Formula; Case; Functional; Mean nearest-neighbor separation [angstrom]; Film thickness t from the outermost nuclear positions [angstrom]; Shortest nearest-neighbor distance [angstrom]
CuPt-ordered InAlP2(11-20) surface; 8.1 Å thin film; PBE; 2.405; 6.821; 2.345